r²SCAN gives a (331)-oriented Cd2P5 surface in F-43m, No. 216 (remark: perhaps lowered by a distortion) a surface energy of 0.64 J/m2. r²SCAN gives CoO in R-3m a density of 6.37 g/cm³, a cohesive energy of 4.80 eV/atom and a states at Fermi level of 0.083 per eV per atom. In experiments on CoO (Fm-3m), the density is 6.46 g/cm³ and the cohesive energy is 937 kJ/mol (heats of formation). r²SCAN gives Sn2Al7Ni8 in P-3m1, No. 164 a volume of 13.1 Å³/atom. r²SCAN gives VGaNa4N4 in P21212, No. 18 a magnetic moment of 0.00 μB/atom. r2SCAN+rVV10, against HSE06's band edges gives a H_i center in CdSeS in P213, No. 198 a defect's donor level, below the conduction-band bottom of 1.46 eV, a defect's acceptor level, above the valence-band top of 0.37 eV, a defect's deepest level, from the nearer band edge of 0.37 eV and a formation energy of interstitial H⁺ at the valence-band top of 1.12 eV. r²SCAN predicts that Al2CdO4 in Pnma, No. 62 has a magnetic moment of 0.00 μB/atom. r²SCAN gives SnRh in P6/mmm, No. 191 a shear modulus of 78 GPa and a Young's modulus of 198 GPa. r²SCAN predicts that Na4NbAlAs4 in I222 has a volume of 24.9 Å³/atom. r²SCAN predicts that a (131)-oriented NiNdSi2 surface in Cmcm, No. 63 (no spin) has a work function of 3.77 eV. the study of doping limits (r2SCAN, against HSE06's band edges) gives TaAgO3 in R-3c, No. 167 a n-type doping limit below the conduction-band bottom of 1.73 eV. r²SCAN predicts that a (31-2)-oriented Hf2Sc2SrN5 surface in C2/m, No. 12 has a work function of 1.63 eV. r²SCAN predicts that a (110)-oriented Ti2CN surface in P4/nmm, No. 129 (slab: large) has an adsorption energy of H by r2SCAN of 0.02 eV.